DFT results

Cs3RbPd2TeSe3 (space group P1); DFT-LDA (remark: doubtful: it includes the strain energy of another functional's geometry); ΔH_mix relative to Cs3RbPd2Te4 (C2) and Cs3RbPd2Se4 (C2): 8.264 meV/atom